Computed values

Rh₂Al₅ (P6₃/mmc), Ge dopant on an Al site (next to 6 Al and 6 Rh), 1 in 20
functional: hybrid DFT (HSE06)
substitution energy: 1.69 eV

FePd₇ (Fm-3m), neutral Pd-site vacancy (next to 2 Fe and 10 Pd), 32-atom cell, Fe-rich
functional: SevenNet-l3i5 (machine-learned potential)
formation energy: 1.14 eV

SnGeSi₂O₈ (P-4), neutral Sn on the Si site, 24-atom cell, from the pure elements
functional: AM05
remark: doubtful: it includes the strain energy of another functional's geometry
formation energy: 4.76 eV

NbRh2Al, (110) film, about 8 Å thick, with Sn for the outermost Al
functional: DFT (PBEsol)
density of states within about 0.2 eV of the Fermi level: 0.737 states/eV per atom

CdHgSSe (P3m1)
functional: PET-OMat-S (machine-learned potential)
remark: without LO-TO splitting
highest zone-center phonon frequency: 230 cm⁻¹

SrPdIn₂Ga₂ (Cmc2₁)
functional: hybrid DFT (HSE06)
formation energy: -0.51 eV per atom

CsAcS2 (R-3m), (11-20) surface, 4.4 Å film
functional: HSEsol
electron affinity: 1.61 eV

NbNi₈ (1 0 0) (I4/mmm), 11.2 Å film
functional: hybrid DFT (HSE06)
remark: doubtful: it includes the strain energy of another functional's geometry
surface energy: 1.57 J/m²

Zr₃Pt₃ZnAl₂ (0 1 0) (Amm2), 12.2 Å film
functional: DFT (PBEsol)
work function: 4.07 eV

1T-NbS2 (P-3m1), Zn substituting for Nb, 1 in 9
functional: rVV10
density of states within about 0.4 eV of the Fermi level: 0.472 states/eV per atom

HfAuN (I4/mmm)
functional: MACE-MPA-0 (machine-learned potential)
remark: without LO-TO splitting
highest zone-center phonon frequency: 568 cm⁻¹

Sr3NiPtO6 (R-3c), neutral Sr vacancy, 44-atom cell, from the pure elements
functional: DFT (PBEsol)
formation energy: 6.10 eV

Ni₃Pd₃AgBi (Amm2)
functional: WC
density of states within about 0.4 eV of the Fermi level: 1.206 states/eV per atom
spin polarisation near the Fermi level: -19.53 %
largest spin moment on one atom: 0.241 μB

Sr₂Pt₅Ag₅ (Pmmm), Li dopant on an Ag site (12-fold site), 1 in 10
functional: DFT (r2SCAN)
lattice constant a: 4.484 Å
lattice constant b: 5.512 Å
lattice constant c: 9.532 Å
mean distance from the doped site to its 12 nearest neighbours: 2.951 Å
change in volume per atom: -0.887 %

Bi₃Se₃O (P6₃/m), neutral Se-site vacancy, 28-atom cell, from the pure elements
functional: r²SCAN+SOC
remark: doubtful: it includes the strain energy of another functional's geometry
formation energy: 1.40 eV

wolframite-type InVO₄ (P2/c), Te dopant on a vanadium site, 1 in 4
functional: r²SCAN+rVV10
calculated widest gap near the Fermi level: 2.072 eV
calculated gap between filled and empty levels: 0.000 eV

SrCa₂Zn₂ (1 0 0) (I4/mmm), 4.9 Å film
functional: TM
density of states within about 0.2 eV of the Fermi level: 0.749 states/eV per atom

Li₂TiTeO₆ (R3), Mn dopant on a Li site (3-fold site), 1 in 8
functional: r²SCAN+rVV10
remark: doubtful: the moment doesn't fit the electron count, so bands are partly filled on this k-mesh
net spin moment of the cell: 4.889 μB
largest spin moment on one atom: 4.207 μB

Ba₃Cr₂O₈ (R-3m), La dopant on a Ba site (6-fold site), 1 in 6
functional: hybrid DFT (HSE06)
spin polarisation near the Fermi level: 99.99 %
net spin moment of the cell: 5 μB
largest spin moment on one atom: 1.567 μB

TaW₃S₇Se (Cm)
functional: r²SCAN+D3(BJ)
lattice constant a: 25.36 Å
lattice constant b: 3.225 Å
lattice constant c: 5.588 Å

Fe₃CoNi (1 1 0) (P4mm), 3.5 Å film
functional: DFT (r2SCAN)
net magnetic moment: 2.32 μB per atom

Sc2PAs (P4/mmm), neutral Li interstitial, 32-atom cell
functional: HISS
density of states within about 0.4 eV of the Fermi level: 0.103 states/eV per atom

Ti3Fe4P4 (Immm), V substituting for Ti (6-fold site), 1 in 9
functional: DFT (PBEsol)
substitution energy: 1.26 eV

Al₆C₃N₂ (R-3m)
functional: HSE12s
calculated widest gap near the Fermi level: 0.383 eV
calculated gap between filled and empty levels: 0.383 eV

Ir2PdSn4 (R-3m), Cd substituting for Sn (6-fold site), 1 in 16
functional: hybrid DFT (HSE06)
density of states within about 0.4 eV of the Fermi level: 0.355 states/eV per atom

InGaAl₃N₅ (Cm), Zn dopant on an Al site (site 2 of 3), 1 in 9
functional: DFT (PBEsol)
calculated widest gap near the Fermi level: 1.909 eV
calculated gap between filled and empty levels: 0.000 eV

HfGaAl (P4/nmm), (001) surface, 7.0 Å film
functional: r²SCAN+D3(BJ)-ATM
work function: 4.06 eV

Sc₂Te₃ (0 1 0) (P2₁/m), 4.1 Å film
functional: DFT-LDA
electron affinity: 4.65 eV

CoPt₃Ni₂ (0 1 0) (Cmmm), 5.7 Å film
functional: PBEsol+DMFT
largest lasting moment of a d shell in the paramagnet: 1.806 μB
largest instantaneous moment of a d shell: 1.983 μB

Y₂IrNi₃As₄ (P-4m2), neutral As on the Ni site (4-fold site), 30-atom cell
functional: DFT (PBEsol)
density of states within about 0.4 eV of the Fermi level: 0.434 states/eV per atom

RuPt₃ (1 1 0) (P4/mmm), 9.7 Å film
functional: DFT (r2SCAN)
work function: 5.49 eV

Li₄UO₅ (1 1 0) (I4/m), 9.5 Å film
functional: hybrid DFT (HSE06)
calculated smallest direct gap: 4.249 eV